First-principles data

iodine monobromide (IBr) (space group No. 63) was studied in HSE06+D3, where its calculated band gap equals 2.4 eV.
MgBe4Se5 (space group I-4) was studied in evGW0, where its calculated band gap equals 4.6 eV.